Simulation summary

Formula & Case & Theory & Remark & Binding energy E$_b$ of the silicon 2p3/2 level with respect to the vacuum level of the surface without adsorbates (calibrated to one measured line) [eV] & Si 2p3/2 binding energy shift relative to the substrate peak [eV] & Si 2p3/2 CLS in the initial-state approximation, relative to the substrate peak [eV] & Si 2p3/2 XPS shift due to final-state effects, measured from the substrate's own peak [eV] \\
\hline
hydroxylated α-cristobalite SiO$_2$(101) (single silanols, 4.9 OH/nm²) & Si atom (in C3H8Si; bonded to 3 C, and to O of the surface) of the adsorbed product of the step O-SiMe3* + H → O-SiMe2(CH2)* + H2 (earlier: SiMe3(NMe2) binds at O-H and loses NMe2 as HNMe2), areal coverage of 0.61 per square nanometer & r2SCAN ΔSCF on r2SCAN+rVV10 geometries & its lab check passed, but had no case like this; the product may have lower forms & 106.67 & -1.98 & -1.73 & -0.25 \\
clean Si(100)-p(2×2) with buckled dimers & Si atom (in SiH3; bonded to 3 H, and to Si of the surface) of reacted SiH3(NEt2) (split into SiH3 (on Si) and C4H10N (on Si)), areal coverage of 0.85 per square nanometer & r2SCAN ΔSCF on r2SCAN+rVV10 geometries & its lab check passed, but had no case like this; other products may be lower & 104.97 & 0.72 & -0.39 & 1.11 \\